According to r²SCAN, the thulium copper silicide TmCuSi (No. 194) has a reflectance (450 nm) of 33 %, a reflectance (550 nm) of 56 %, a reflectance (633 nm) of 64 % and a reflectance (650 nm) of 63 %.